Calculated properties

MACE-MPA-0 (machine-learned potential) predicts that ZrSc₄Se [C2/c] has a bulk modulus B of 59 GPa.

DFT-PBEsol gives Cs₆O₂ClBr [Cmmm] (using the Rb₆O₂ClBr cell parameters) a bulk modulus B of 33 GPa.

N12 predicts that SnNi₂Nb [Fm3̄m] has a bulk modulus B of 184 GPa.

PET-OMAD-S (machine-learned potential) predicts that TaHf₅C₆ [C2/m] has a bulk modulus B of 243 GPa.

vdW-DF2 predicts that Sn₂ZrS₆ [P3̄1m] has a bulk modulus B of 28 GPa.

MACE-MPA-0 (machine-learned potential) predicts that Au₅MnSb [P4/mmm] has a bulk modulus B of 87 GPa.

DFT-HSE06 gives CdMgS₂ [P4̄m2] (using the MgCdSe₂ cell parameters) a bulk modulus B of 31 GPa.

DFT-r2SCAN gives Ga₂Al₄AsBi₅ [P3m1] a bulk modulus B of 47 GPa.

optB88-vdW gives LuHBrI [P-3m1] a bulk modulus B of 35 GPa.

DFT-PBEsol gives In₄TlI₅ [R3̄m] a bulk modulus B of 18 GPa.

PET-OMat-S (machine-learned potential) predicts that Ga₆Ba₅ [P6̄m2] (using the Ba₅Al₆ cell parameters) has a bulk modulus B of 20 GPa.

PET-OMAD-S (machine-learned potential) predicts that Al₃Zn₄Rh₄Ir₄Ge [P4̄2m] has a bulk modulus B of 209 GPa.